DFT results

At the CAM-B3LYP level, orthorhombic LiTaS3 (space group Pnma, no. 62) ((010) biaxial strain, ε = +1%) shows a calculated minimum direct energy gap of 4.369 eV.
According to r²SCAN0, triclinic C9H8BrNO (space group P-1, no. 2) (under an applied pressure of 8 GPa) has a calculated minimum direct energy gap of 4.669 eV.